DFT results

crystal; space group; system; functional; average volume per atom [Å3/atom]
Mg2Cd3Se2Te3; Imm2, no. 44; P = 4 GPa; SevenNet-l3i5 (machine-learned potential); 30
Mo3VSi4; Pmmm, no. 47; -; r2SCAN; 14
Ge6SSeTe4; P3m1; -; LDA; 24
SiGe4C; P3m1, no. 156; P = 1.5 GPa; HSE06; 18